GGA-PBEsol gives hexagonal KW3O9 in P6mm a density of states within about 0.4 eV of the Fermi energy of 0.128 states/eV per atom.
GGA-PBE predicts that trigonal PtSiCSn in P3m1 (at 3 gigapascals) has a volume change of -2.602 %.
GGA-PBE predicts that Sr2MgReS6 in Fm-3m (started as Fm-3m) has a ΔEf of -0.96 eV atom⁻¹.
GGA-PBE gives monoclinic CsLuS2O8 in C2/m (under biaxial strain of +0.5% in the (100) plane) a longest Cs bond length in the first coordination shell of 3.646 angstrom and an out-of-plane strain normal to (100) of -0.265 %.
GGA-PBE gives TiSiC2 in P-4m2 (remark: doubtful: it includes the strain energy of another functional's geometry) a ΔEf of -0.07 eV atom⁻¹.
GGA-PBEsol predicts that K2AgSbBr6 in Fm-3m (at 2 GPa) has an average volume per atom of 31.4 Å^3/atom.
GGA-PBE predicts that rhombohedral GdScTe2 in R-3m has a total magnetic moment per atom of 1.68 μ_B/atom.
GW (G0W0 from PBE) predicts that cubic lithium hydride (LiH) in Fm-3m has a calculated direct gap Eg,dir of 4.851 eV.